We ran r²SCAN on r²SCAN+rVV10 geometries on the reaction Si-O + H2O → Si-OH + H-O of one molecule with one Si-O bond in amorphous SiO2 (densified) (at a typical Si–O–Si linkage of 137°, breaking bond 1.62 Å, target Si bonded to 4 O, leaving O to 2 Si) (remark: barely checked against measurements; the glass is a bond-switching model; probably about 0.2 eV too low, to judge by coupled cluster on molecules; the attacked bond doesn't fully break) and found that its reaction barrier measured from the free molecule and the empty glass is 1.78 eV.